Computed values

r²SCAN gives molybdenum dioxide (P4̄2₁m, tetragonal) a NN Mo–O separation of 1.93 Å.
r²SCAN gives C3 Ca4 S1 (P1̄, triclinic) a shortest C–C bond length of 1.34 Å, a NN Ca–C separation of 2.49 Å and a NN Ca–S separation of 2.72 Å.
r2SCAN+rVV10 gives Cs3U2S7 (C2/m) a NN U–S separation of 2.43 Å and a NN Cs–S separation of 3.60 Å.
r²SCAN predicts that Ag2 C1 La4 (C2/m, monoclinic) has a NN La–C separation of 2.56 Å and a shortest Ag–Ag bond length of 2.92 Å.
r2SCAN+rVV10 predicts that La4C2S (C2/m) has a NN La–C separation of 2.57 Å and a NN La–S separation of 2.94 Å.
r²SCAN predicts that O6 Rb5 U1 (C2/m, monoclinic) has a NN U–O separation of 2.06 Å and a NN Rb–O separation of 2.78 Å.
r2SCAN+U+rVV10 predicts that NiPdI4 (C2/m) has a NN Pd–I separation of 2.64 Å and a NN Ni–I separation of 2.71 Å.
r²SCAN predicts that N1 Sc3 Si1 (Cmcm, orthorhombic) has a NN Sc–N separation of 2.23 Å and a NN Sc–Si separation of 2.78 Å.